{"formula": "bare Mo(110)", "case": "surface Mo atom (bonded to 10 Mo, and to C and O of the adsorbate; level with the adsorbate-free surface's top heavy atom; one of 6 alike) beside the adsorbed product of the step Mo(CO)6 → Mo(CO)5* + CO*, coverage 0.89 per nm²", "xc": "r2SCAN ΔSCF on r2SCAN+rVV10 geometries", "remark": "its lab check passed, but had no case like this; the product may have lower forms", "Mo 3d5/2 BE (vs. EF, one-point calibration to experiment) [eV]": 227.81, "XPS chemical shift of Mo 3d5/2 from the substrate component [eV]": -0.08, "ΔBE_initial(Mo 3d5/2) vs. substrate peak [eV]": 0.05, "final-state contribution to the Mo 3d5/2 core-level shift relative to the substrate peak [eV]": -0.13}